Simulation summary

lutetium-doped HfO2 in the polar Pca2_1 phase, Lu on 6.25% of cation sites with compensating V_O on 1.56% of O sites, film orientation (111), 0% biaxial strain, Hf30Lu2O63 simulation cell, one quasi-random structure
functional: r2SCAN+rVV10
CN_eff(Lu): 6.3
average length of bonds to Lu: 2.215 Å
CN_eff(Hf): 6.7
average length of bonds to Hf: 2.129 Å
CN_eff(O): 3.4
average length of bonds to O: 2.132 Å